Computed values

MnCu4ZnAl2 (P4/mmm, tetragonal) | GGA-PBEsol | density of states within about 0.4 eV of the Fermi energy 0.379 states/eV per atom | spin polarisation near the Fermi level -18.22 % | max. atomic spin moment ms 3.140 μB
LaYP2 (P4/mmm, tetragonal), neutral vacant phosphorus site (Vac_P) (next to 4 La and 2 Y), supercell size: 32 atoms | r²SCAN | density of states within about 0.4 eV of the Fermi energy 0.244 states/eV per atom
La6SnO12 (R-3, rhombohedral), neutral lanthanum interstitial (La_i), supercell size: 38 atoms | HSE | density of states within about 0.4 eV of the Fermi energy 0.641 states/eV per atom
Ti5Si3 (I4/mcm, tetragonal), substitutional tin on the silicon site (Sn_Si) (10-fold site), 1/12 substitution | vdW-DF3-opt1 | density of states within about 0.4 eV of the Fermi energy 1.097 states/eV per atom
Sc4RuPd3 (P4/mmm, tetragonal), substitutional nickel on the ruthenium site (Ni_Ru), 1/4 substitution | r²SCAN | density of states within about 0.4 eV of the Fermi energy 0.552 states/eV per atom
A15 Mo3Sn (Pm-3n, cubic), substitutional lanthanum on the molybdenum site (La_Mo), 4.17% La doping | SOGGA11 | density of states within about 0.4 eV of the Fermi energy 0.597 states/eV per atom
Ba3In4Ge2 (C2/m), neutral In interstitial, 27-atom cell | SOGGA | density of states within about 0.4 eV of the Fermi energy 0.440 states/eV per atom
diamond cubic Sn, substitutional selenium atom (Se_Sn), 1/32 substitution | r²SCAN (remark: doubtful: the average over energy may be far from the value at the Fermi level itself, and can even change the other way) | density of states within about 0.4 eV of the Fermi energy 0.177 states/eV per atom